DFT results

LuAuO2 (R-3m), (01-12) surface by DFT-r2SCAN → surface formation energy 0.81 J/m^2
Re2OsC (P-6m2), (0001) surface by DFT-r2SCAN → surface formation energy 3.57 J/m^2
(30-31) Co₆MnAs₄ surface (P-6m2) by DFT-r2SCAN → surface formation energy 1.25 J/m^2
(010) ZnMgO₂ surface (Pna2₁) by DFT-r2SCAN → surface formation energy 1.35 J/m^2
(02-21) TiFeBiPbO₆ surface (R3) by r2SCAN+U → surface formation energy 0.80 J/m^2
(101) GaNi₄Zr₄Ge₂As surface (I-42m), no spin by DFT-r2SCAN (remark: may be polar) → surface formation energy 2.18 J/m^2
(31-2) V₂NbBi₂RbCs₂O₁₂ surface (C2/c) by DFT-PBEsol → surface formation energy 0.37 J/m^2
(10-10) AlYTeO₆ surface (P312) by DFT-r2SCAN → surface formation energy 1.50 J/m^2